Formula, Space group, experiment, Method, ΔEf [eV per atom]
KS₂Sb, "C2/c, monoclinic", -, r2SCAN+rVV10, -0.87
As₂BeK₄, "R3̄m, rhombohedral", -, r2SCAN+rVV10, -0.55
ordered Hg₀.₇₅Cd₀.₂₅Te, "P4̄3m, cubic", -, r2SCAN+rVV10, -0.25
Ba₂ClSb, "R3̄m, rhombohedral", -, r2SCAN+rVV10, -1.93
Cs2GeF6, Fm-3m, -, DFT-r2SCAN, -3.02
Mo3Ir, Pm-3n, -, DFT-r2SCAN, -0.10
Rb2AgTaS4, Fddd, -, r2SCAN+rVV10, -1.21
C₂K₂O₆Zn, "R3̄m, rhombohedral", -, DFT-r2SCAN, -1.75
GeHgTe₄Tl₂, "I4̄2m, tetragonal", -, r2SCAN+rVV10, -0.24
RhSbZr, "F4̄3m, cubic", -, r2SCAN+rVV10, -1.13
InTi, "P4/mmm, tetragonal", -, DFT-PBE, -0.16
Ta4FeSi, P4/mcc, -, DFT-r2SCAN, -0.31
H₂W, "Fm3̄m, cubic", -, DFT-r2SCAN, 0.35
Ba₂ISb, "R3̄m, rhombohedral", -, r2SCAN+rVV10, -1.67
K₂O₃Se, "P3̄, trigonal", "K2O3Se (phase not stated): formation enthalpy = -979.5 kJ/mol, or -1.692 eV/atom (298 K)", DFT-HSE06, -1.49
half-Heusler LiSbZn, -, -, HSE06+D3, -0.45
chalcopyrite As₂BeSn, "I4̄2d, tetragonal", -, DFT-HSE06, -0.25
Zr2SnC MAX phase, P63/mmc, -, DFT-r2SCAN, -0.88
BrOY, "C2/m, monoclinic", -, r2SCAN+D4, -3.22
L12 Al₃Li, -, -, DFT-r2SCAN, -0.08
Heusler AlPd₂Sc, "Fm3̄m, cubic", -, DFT-r2SCAN, -0.96
AsBeLi, "P4/nmm, tetragonal", -, DFT-r2SCAN, -0.58
marcasite-type OsP2, Pnnm, formation enthalpy = -31.5 kcal/mol (298 K), DFT-r2SCAN, -0.61
YPtSi, Pnma, -, DFT-r2SCAN, -1.28